Compound, Symmetry, System, Theory, Remark, Result
monoclinic HfO2, P21/c, "Tc on Hf's site, charge -2, spin 1/2, about C1 symmetry, nucleus: O with 3 Hf at 2.10 to 2.19 Å and 1 Tc at 2.33 Å, 2.33 Å from the atom with the most spin", DD-PBE0 on HSE06 geometries, -, isotropic ¹⁷O hyperfine coupling a -8.56 MHz; axial ¹⁷O hyperfine coupling b (A∥ = a + 2b) -1.66 MHz; quadrupole coupling eQVzz/h of ¹⁷O -1.05 MHz; net spin on the atom (in its Voronoi cell) 0.010 electrons
ordered Hf0.5Zr0.5O2, Pc, "O-site F next to Hf-site La (FO–LaHf), polar orthorhombic phase, Hf and Zr in alternate (001) planes, charge +1, spin 1/2, on the O site with 1 Hf and 2 Zr at a mean 2.11 Å, about C1 symmetry, nucleus: O with 1 O at 2.07 Å, 2 Hf at 2.20 to 2.25 Å and 2 Zr at 2.21 to 2.35 Å, 2.07 Å from the atom with the most spin", r²SCAN on HSE06 geometries, "a lower, rearranged state exists; in a test radical the isotropic part was over 25% off the all-electron value", isotropic ¹⁷O hyperfine coupling a -86.5 MHz; axial ¹⁷O hyperfine coupling b (A∥ = a + 2b) -63.9 MHz
α-Al2O3, R-3c, "Hf on Al's site next to interstitial H, charge -1, spin 1/2, about C1 symmetry, nucleus: O with 4 Al at 1.84 to 1.98 Å, 3.2 Å from the atom with the most spin", HSE06, -, isotropic ¹⁷O hyperfine coupling a -25.0 MHz; axial ¹⁷O hyperfine coupling b (A∥ = a + 2b) -1.98 MHz; quadrupole coupling eQVzz/h of ¹⁷O 2.44 MHz; field-gradient asymmetry η 0.36; net spin on the atom (in its Voronoi cell) 0.033 electrons; net s spin on the atom (in its PAW sphere) 0.003 electrons